Computed values

Within r2SCAN+D3, bixbyite In2O3 in Ia-3 is found to have a rigidity modulus μ of the isotropic aggregate of 64.8 GPa, an orientation-averaged Young's modulus of 173 GPa, an isotropic Poisson's ratio of 0.333, an elastic modulus C11 of 257 GPa, an elastic modulus C12 of 131 GPa and an elastic modulus C13 of 131 GPa. Measurements on In2O3 (phase not stated) find a Young's modulus of 160.03 GPa (film, 298 K, crystallised by plasma bombardment at -800 V bias, on glass, 30 nm indentation depth, nanoindentation).

dimorphite (tetraarsenic trisulfide) was studied in OFR2, where its rigidity modulus μ of the isotropic aggregate equals 5.71 GPa, its orientation-averaged Young's modulus equals 14.5 GPa, its isotropic Poisson's ratio equals 0.271, its elastic modulus C11 equals 16.2 GPa, its elastic modulus C12 equals 4.9 GPa and its elastic modulus C13 equals 10.0 GPa.